Calculated properties

InPdBa(010) in C2/m, d_slab = 9.5 Å by DFT-HSE06 (remark: doubtful: it includes the strain energy of another functional's geometry) → surface energy per unit area 0.74 J m-2
Rh4CuAl5 in P4/mmm, (110) surface, 8.4 Å film by r2SCAN+SOC (remark: doubtful: it includes the strain energy of another functional's geometry) → surface energy per unit area 1.89 J m-2
Zn₄Cu₂Y₃(001) in C2/m, d_slab = 7.6 Å by DFT-HSE06 (remark: doubtful: it includes the strain energy of another functional's geometry) → surface energy per unit area 1.12 J m-2
Al₂MoNb₃C₂(112̄0) in P3m1, d_slab = 6.1 Å by r2SCAN+SOC (remark: doubtful: it includes the strain energy of another functional's geometry) → surface energy per unit area 2.67 J m-2
WZr₂Ge₂(100) in P4/mbm, d_slab = 13.6 Å by r2SCAN+SOC → surface energy per unit area 2.37 J m-2
PdCo₂Sc₃(110) in P4/mmm, d_slab = 8.9 Å by DFT-HSE06 (remark: doubtful: it includes the strain energy of another functional's geometry) → surface energy per unit area 1.62 J m-2
FeV₃Nb₂(101̄0) in P6₃/mmc, d_slab = 12.9 Å by DFT-PBEsol → surface energy per unit area 2.96 J m-2
Y4ScAu5 in P4/mmm, (110) surface, 9.9 Å film by SevenNet-l3i5 (machine-learned potential) → surface energy per unit area 0.67 J m-2
Ni₄Pt₅Co₄(101) in I4/m, d_slab = 10.2 Å by EAM (force field) → surface energy per unit area 2.74 J m-2
PtRhW(110) in I4mm, d_slab = 5.8 Å by DFT-r2SCAN → surface energy per unit area 2.80 J m-2
K₃F₂Br(100) in Immm, d_slab = 4.3 Å by WC → surface energy per unit area 0.30 J m-2
OsRbCsO₄(100) in I4̄, d_slab = 6.6 Å by mBEEF (remark: doubtful: it includes the strain energy of another functional's geometry) → surface energy per unit area 0.17 J m-2
Cu2GeSeTe2 in Imm2, (100) surface, 8.5 Å film by DFT-HSE06 (remark: doubtful: it includes the strain energy of another functional's geometry) → surface energy per unit area 0.31 J m-2
Au₂Nb(112̄0) in P6/mmm, d_slab = 6.9 Å by PET-OMat-S (machine-learned potential) → surface energy per unit area 1.62 J m-2
ordered Mg₀.₂Cd₀.₂Zn₀.₆Te(010) in Imm2, d_slab = 8.8 Å by PET-MAD-S 1.6 (machine-learned potential) → surface energy per unit area 0.34 J m-2
LaOH(112̄0) in R3̄m, d_slab = 4.0 Å by DFT-HSE06 → surface energy per unit area 0.76 J m-2
Ir₂UGe₂(100) in P4/nmm, d_slab = 6.2 Å by DFT (LDA) (remark: not the ground state) → surface energy per unit area 1.85 J m-2
TaTiO₄(010) in P2/c, d_slab = 5.6 Å by DFT-PBEsol → surface energy per unit area 0.98 J m-2
SnSrS₂(010) in P2₁/m, d_slab = 10.4 Å by DFT-PBEsol → surface energy per unit area 0.66 J m-2
Al₅Ag₄(010) in P1̄, d_slab = 8.5 Å by DFT-r2SCAN → surface energy per unit area 0.92 J m-2
In2Ga2N3As in R3m, (11-20) surface, 5.3 Å film by DFT-PBEsol → surface energy per unit area 0.98 J m-2
Al₅NiSc₃(101̄0) in P6̄2m, d_slab = 17.3 Å by SG4 (remark: doubtful: it includes the strain energy of another functional's geometry) → surface energy per unit area 1.71 J m-2
Y₂SiSe(112̄0) in R3̄m, d_slab = 8.1 Å by r2SCAN+rVV10 → surface energy per unit area 1.45 J m-2
GaPdU(101̄0) in P6̄2m, d_slab = 11.7 Å by DFT-PBEsol → surface energy per unit area 1.81 J m-2